Calculated properties

According to LAK on r2SCAN geometries, an O atom (bonded to 2 In and 2 Ga at 1.90 to 2.30 Å) in a-InGaZnO<sub>4</sub> (cooling rate 270 K/ps) (defect-free, melt-quenched sample 7) (remark: such values missed their lab check; a learned potential made the glass) has a C_Q (e²qQ/h) of ¹⁷O of 1.20 MHz.